First-principles data

With ωB97M-V/SMD//B3LYP-D4 with no outer waters and a literature proton hydration energy, we obtain for the aqueous protolytic equilibrium [Cu(C<sub>2</sub>H<sub>8</sub>N<sub>2</sub>)(H<sub>2</sub>O)<sub>3</sub>]²⁺ ⇄ [Cu(C<sub>2</sub>H<sub>8</sub>N<sub>2</sub>)(OH)(H<sub>2</sub>O)<sub>2</sub>]⁺ + H⁺ (ligand, in any protonation state: ethylenediamine) (remark: this method missed its lab check; the method's mean absolute error on like measurements is 4.1 log units) a −log K<sub>a</sub> at 25 °C of 5.7 and a ΔG°_rxn(25 °C) of 32.6 kJ mol⁻¹.

Calculations on the reaction Ru(tmm)(CO)3 → Ru(tmm)(CO)2* + CO (Ru(tmm)(CO)3 = tricarbonyl(trimethylenemethane)ruthenium) at a full inhibitor layer of acetylacetone (enol) (bound by Hacac + OH* → C5H7O2* + H2O; 3.3 per nm²), less one molecule per cell, on amorphous HfO2 with 6.7 OH per nm² (1.19 nm² cell) with rev-vdW-DF2//r²SCAN+rVV10 (remark: not checked against measurements; one patch of a glass that a learned potential made) yield a ΔE<sub>r</sub> for forming the adsorbed products from the non-interacting reactants of 1.60 eV and a reaction energy from the separated reactants to the separated products of 1.46 eV.